First-principles data

At the r2SCAN+rVV10 level, the etch step (*O)2SiF2 + HCOOH(g) → (*O)SiF2(OCHO) + *OH (HCOOH breaking the Si-O back bond; once the site has reacted with 1 HF) on OH-terminated amorphous SiO2 (4.1 OH nm⁻²) (Si site with initial bond lengths Si-F 1.57, 1.58 Å and Si-O 1.60, 1.61 Å, breaking the 1.61 Å bond, 1.45 nm² cell) (remark: one patch of a glass that a learned potential made; one site of one small amorphous model; the surface is metastable, as it has a lower form; charges from the smooth valence density) shows a total Bader charge of the atoms that came from the gas (at the transition state) of -0.09 e and a total Bader charge of the atoms that came from the gas (with the products adsorbed) of -0.12 e.